DFT results

| formula | case | functional | length of the newly formed O–H bond in the product [Å] |
|---|---|---|---|
| SiO2(101) (α-cristobalite, 4.9 Cl/nm²) | etch step (*O)SiCl3 + HF(g) → *OH + SiCl3F(g) (HF breaking the last Si-O back bond; once the site has reacted with 2 HCl), 1.63 nm² cell | r²SCAN+rVV10 | 0.97 |